Formula & Symmetry & System & Method & Remark & Bader charge of the Cr atom in charge state -4 [e] \\
\hline
wurtzite beryllium oxide & P63mc & interstitial Cr & r2SCAN & may be far off, from a poor partition & -1.55 \\